DFT results

crystal	system	functional	remark	strongest-binding-site segregation energy, relative to the most stable site in bulk Mo (negative if bound) [eV]
Sc-doped Σ7 (321)[$\bar{1}$11] symmetric tilt grain boundary of bcc Mo	segregant areal density 1.08 nm^-2	r²SCAN	this method missed its lab check	-0.76